Calculated properties

Q: What does PBE give for ordered Ga0.5Al0.5P in No. 160 (R3m configuration, 50% heteroatomic pairs)?
A: The V/N is 20.9 Å³ per atom.

Q: What does PBEsol give for ordered Sn0.25Si0.75O2 in No. 5 ((001) biaxial strain, ε = -1.5%)?
A: The V/N is 15.2 Å³ per atom.

Q: What does PBE+D3(BJ) give for TaMoSe4 in P-6m2?
A: The formation energy per atom is -0.73 eV/atom.

Task: estimate the PBE result for Ti2PdSi3 (titanium palladium silicide) in No. 21 (in the Ti2GeSi3 lattice).
Answer: electronic density of states near the Fermi level (within about 0.4 eV) 0.745 states/eV per atom